Cu (Fm-3m), in hydrostatic tension; r2SCAN meta-GGA; hydrostatic stress σh (tension positive) at 0.8% average linear strain: 3.63 GPa; hydrostatic stress σh (tension positive) at 2% average linear strain: 8.28 GPa; hydrostatic stress σh (tension positive) at 4% average linear strain: 14.1 GPa; hydrostatic stress σh (tension positive) at 6% average linear strain: 18.1 GPa; hydrostatic stress σh (tension positive) at 8% average linear strain: 20.7 GPa; hydrostatic stress σh (tension positive) at 10% average linear strain: 22.3 GPa
tetragonal Mo1 Si2 (I4/mmm, tetragonal), C11b-type, under negative hydrostatic pressure; RPBE; hydrostatic stress σh (tension positive) at 0.8% average linear strain: 4.47 GPa; hydrostatic stress σh (tension positive) at 2% average linear strain: 10.3 GPa; hydrostatic stress σh (tension positive) at 4% average linear strain: 17.8 GPa; hydrostatic stress σh (tension positive) at 6% average linear strain: 23.1 GPa; hydrostatic stress σh (tension positive) at 8% average linear strain: 26.7 GPa; hydrostatic stress σh (tension positive) at 10% average linear strain: 28.9 GPa
tetragonal Si2 W1 (I4/mmm, tetragonal), C11b-type, under negative hydrostatic pressure; r2SCAN meta-GGA; hydrostatic stress σh (tension positive) at 0.8% average linear strain: 5.29 GPa; hydrostatic stress σh (tension positive) at 2% average linear strain: 12.2 GPa; hydrostatic stress σh (tension positive) at 4% average linear strain: 21.1 GPa; hydrostatic stress σh (tension positive) at 6% average linear strain: 27.5 GPa; hydrostatic stress σh (tension positive) at 8% average linear strain: 31.8 GPa
Si (Fd-3m), in hydrostatic tension; r2SCAN meta-GGA; hydrostatic stress σh (tension positive) at 12% average linear strain: 15.4 GPa; hydrostatic stress σh (tension positive) at 14% average linear strain: 15.6 GPa; hydrostatic stress σh (tension positive) at 16% average linear strain: 15.5 GPa; hydrostatic stress σh (tension positive) at 18% average linear strain: 15.2 GPa
cubic W (Im-3m, cubic), under negative hydrostatic pressure; RPBE; hydrostatic stress σh (tension positive) at 0.8% average linear strain: 6.72 GPa; hydrostatic stress σh (tension positive) at 2% average linear strain: 15.5 GPa; hydrostatic stress σh (tension positive) at 4% average linear strain: 27.0 GPa; hydrostatic stress σh (tension positive) at 6% average linear strain: 35.4 GPa; hydrostatic stress σh (tension positive) at 8% average linear strain: 41.2 GPa; hydrostatic stress σh (tension positive) at 10% average linear strain: 45.1 GPa
hexagonal N1 Ta1 (P-6m2, hexagonal), WC-type structure, in hydrostatic tension; DFT (PBEsol) (remark: past the first instability in r2SCAN); hydrostatic stress σh (tension positive) at 12% average linear strain: 58.0 GPa; hydrostatic stress σh (tension positive) at 14% average linear strain: 59.3 GPa; hydrostatic stress σh (tension positive) at 16% average linear strain: 59.5 GPa; hydrostatic stress σh (tension positive) at 18% average linear strain: 58.8 GPa; hydrostatic stress σh (tension positive) at 20% average linear strain: 57.5 GPa
monoclinic Hf1 O2 (P21/c, monoclinic), baddeleyite cell with a < b < c and monoclinic angle 100°, under isotropic tensile stress; r2SCAN meta-GGA; hydrostatic stress σh (tension positive) at 0.8% average linear strain: 4.86 GPa; hydrostatic stress σh (tension positive) at 1.4% average linear strain: 8.40 GPa; hydrostatic stress σh (tension positive) at 1.7% average linear strain: 10.0 GPa; hydrostatic stress σh (tension positive) at 2% average linear strain: 11.6 GPa; hydrostatic stress σh (tension positive) at 2.5% average linear strain: 13.6 GPa; hydrostatic stress σh (tension positive) at 3% average linear strain: 14.6 GPa
GaN (P63mc), wurtzite structure, in hydrostatic tension; r2SCAN meta-GGA; hydrostatic stress σh (tension positive) at 0.8% average linear strain: 4.40 GPa; hydrostatic stress σh (tension positive) at 2% average linear strain: 10.2 GPa; hydrostatic stress σh (tension positive) at 4% average linear strain: 17.8 GPa; hydrostatic stress σh (tension positive) at 6% average linear strain: 23.3 GPa; hydrostatic stress σh (tension positive) at 8% average linear strain: 27.1 GPa; hydrostatic stress σh (tension positive) at 10% average linear strain: 29.5 GPa